Ba₄Au₃ (C2/m, No. 12)
functional: HISS
density of states N(E) averaged over approximately EF ± 0.4 eV: 0.601 states/eV per atom

PtSnTa₂Se₈ (P3m1, No. 156)
functional: HSEsol
density of states N(E) averaged over approximately EF ± 0.4 eV: 0.249 states/eV per atom

Rh₃Pt₁₃ (Amm2, No. 38), point defect V_Rh⁰ (next to 11 Pt and 1 Rh), cell size N_atoms = 32
functional: vdW-DF
density of states N(E) averaged over approximately EF ± 0.4 eV: 1.556 states/eV per atom

Ti₄AuZnC₂ (P6̄m2, No. 187)
functional: LDA
density of states N(E) averaged over approximately EF ± 0.4 eV: 0.750 states/eV per atom